Simulation summary

Q: What does transition-state theory on RPBE with PBEsol's prefactor give for the Ru monomer on Cu(100) with a quarter of the first-layer atoms replaced by Cr (remark: not checked against measurements; functionals disagree on its spin; the added element's arrangement is assumed)?
A: The rate per path of hopping in the easiest direction (25 °C) is 6e-05 s⁻¹, the rate per path of hopping in the easiest direction (100 °C) is 0.15 s⁻¹, the rate per path of hopping in the easiest direction (250 °C) is 1100 s⁻¹ and the rate per path of hopping in the easiest direction (400 °C) is 150000 s⁻¹.

Task: estimate the transition-state theory on PBEsol result for a single Cu adatom on Mo(110) with Mn in a quarter of its top layer (remark: not checked against measurements; the added element's arrangement is assumed).
Answer: rate per path of hopping in the easiest direction (25 °C) 250000 s⁻¹, rate per path of hopping in the easiest direction (100 °C) 6.2e+06 s⁻¹, rate per path of hopping in the easiest direction (250 °C) 2.4e+08 s⁻¹ and rate per path of hopping in the easiest direction (400 °C) 1.8e+09 s⁻¹

Q: What does transition-state theory on RPBE with PBEsol's prefactor give for the Cu monomer on Ta(110) with a quarter of the first-layer atoms replaced by Ni (remark: not checked against measurements; the added element's arrangement is assumed)?
A: The rate per path of hopping in the easiest direction (25 °C) is 110000 s⁻¹, the rate per path of hopping in the easiest direction (100 °C) is 3.3e+06 s⁻¹, the rate per path of hopping in the easiest direction (250 °C) is 1.6e+08 s⁻¹ and the rate per path of hopping in the easiest direction (400 °C) is 1.4e+09 s⁻¹.

Q: What does transition-state theory on r²SCAN+rVV10 give for a single W adatom on Ru(0001) with a quarter monolayer of Cl (remark: not checked against measurements; the adatom is metastable, as it's lower once it enters or rearranges the surface; it has partly or wholly broken a bond of the surface; the slab's magnetism may be an artefact; the added element's arrangement is assumed; the prefactor is assumed, and may be tenfold off)?
A: The rate per path of hopping in the easiest direction (25 °C) is 1.4e-06 s⁻¹, the rate per path of hopping in the easiest direction (100 °C) is 0.0099 s⁻¹, the rate per path of hopping in the easiest direction (250 °C) is 260 s⁻¹ and the rate per path of hopping in the easiest direction (400 °C) is 77000 s⁻¹.

Q: What does transition-state theory on PBEsol give for a single Ag adatom on Pd(100) (remark: the same calculation in r2SCAN+rVV10 missed its lab check on barriers)?
A: The rate per path of hopping in the easiest direction (25 °C) is 830 s⁻¹, the rate per path of hopping in the easiest direction (100 °C) is 67000 s⁻¹, the rate per path of hopping in the easiest direction (250 °C) is 1e+07 s⁻¹ and the rate per path of hopping in the easiest direction (400 °C) is 1.6e+08 s⁻¹.

Q: What does transition-state theory on r²SCAN+rVV10 with PBEsol's prefactor give for a single adatom of Cu on the Rh(111) substrate capped with one pseudomorphic Ir layer (remark: not checked against measurements; the program warned about an electronic state; the slab's magnetism may be an artefact; the added element's arrangement is assumed)?
A: The rate per path of hopping in the easiest direction (25 °C) is 4.5e+09 s⁻¹, the rate per path of hopping in the easiest direction (100 °C) is 1.6e+10 s⁻¹ and the rate per path of hopping in the easiest direction (250 °C) is 6.4e+10 s⁻¹.

Task: estimate the transition-state theory on RPBE with rev-vdW-DF2's prefactor result for an Ir monomer on bare RuAl(110) (remark: the same calculation in r2SCAN+rVV10 missed its lab check on barriers).
Answer: rate per path of hopping in the easiest direction (25 °C) 43 s⁻¹, rate per path of hopping in the easiest direction (100 °C) 6000 s⁻¹, rate per path of hopping in the easiest direction (250 °C) 1.7e+06 s⁻¹ and rate per path of hopping in the easiest direction (400 °C) 3.8e+07 s⁻¹

Q: What does transition-state theory on r²SCAN+rVV10 give for an In monomer on bare TiN(100) (remark: this method missed its lab check on barriers; the program warned about an electronic state)?
A: The rate per path of hopping in the easiest direction (25 °C) is 5.2e+07 s⁻¹, the rate per path of hopping in the easiest direction (100 °C) is 3.9e+08 s⁻¹, the rate per path of hopping in the easiest direction (250 °C) is 3.8e+09 s⁻¹ and the rate per path of hopping in the easiest direction (400 °C) is 1.4e+10 s⁻¹.